Simulation summary

Compound, Symmetry, System, Theory, Remark, Ionization potential (IP) [eV]
(10-10)-oriented trigonal rubidium iron molybdate surface, "P-3, No. 147", thickness t = 14.8 Å, HSE06, not the ground state, 6.4
(11-20)-oriented rhombohedral In3GaAsSb3 surface, "R3m, No. 160", thickness t = 8.9 Å, PBEsol, -, 4.7
(100)-oriented tetragonal CaZrV2O8 surface, "I-4m2, No. 119", thickness t = 7.0 Å, LDA+U, -, 7.6
(100)-oriented orthorhombic Cd3SSeTe surface, "Imm2, No. 44", thickness t = 8.7 Å, HSE06@PBE, -, 5.9
K3In2Br5, I4/mmm, "(110) surface, 9.8 Å film", PBEsol, -, 4.5
(100)-oriented tetragonal indium phosphate surface, "I-4, No. 82", thickness t = 5.2 Å, BEEF-vdW, -, 8.4
(100)-oriented monoclinic BaPdO3 surface, "C2/m, No. 12", thickness t = 4.9 Å, HISS, -, 5.3
trigonal Li2PdI6, "P-31m, No. 162", "nanosheet, 2L", HSE06+D3, -, 6.6